Calculated properties

RPBE predicts that F at an interstitial site of the Σ5(310)[001] STGB in Al3Sc (L12 structure) (0.95 solute atoms per nm²) (remark: not checked against measurements) has a segregation energy from the same sort of site in bulk Al3Sc (negative if bound) at the most stable site of -1.30 eV.